First-principles data

With PBEsol, we obtain for KAlSe2 [I4/mcm] (+1.2% biaxial strain in the (001) plane) (remark: doubtful) a direction-averaged hole mass mh (harmonic mean) of 0.782 m_e.
Calculations on CuC2N3 [Pnma] (+2% biaxial strain in the (001) plane) with r2SCAN (remark: doubtful) yield a direction-averaged hole mass mh (harmonic mean) of 2.232 m_e.
Calculations on Si3Bi4 [P-43m] with r2SCAN (remark: doubtful: the gap is so narrow that the bands may be inverted) yield a direction-averaged hole mass mh (harmonic mean) of 0.280 m_e.
Calculations on C18H12Br4 [P-1] (+2.4% biaxial strain in the (001) plane) with rVV10 (remark: doubtful) yield a direction-averaged hole mass mh (harmonic mean) of 0.583 m_e.
Calculations on Si6H14O5 [C2] (at 3 GPa) with rVV10 (remark: doubtful) yield a direction-averaged hole mass mh (harmonic mean) of 2.004 m_e.
Calculations on Cu2SiSe3 [Cc] (-1.6% biaxial strain in the (010) plane) with PBEsol yield a direction-averaged hole mass mh (harmonic mean) of 0.159 m_e, an E_strain of 4.416 meV atom⁻¹ and an average in-plane normal stress (+ tensile, − compressive) of -2.136 GPa.
With PBEsol, we obtain for palmierite-type Ba3Nb2O8 [R-3m] a direction-averaged hole mass mh (harmonic mean) of 1.551 m_e.
With PBEsol, we obtain for AgC2N3 [Pnma] (-3% biaxial strain in the (001) plane) (remark: doubtful) a direction-averaged hole mass mh (harmonic mean) of 1.365 m_e.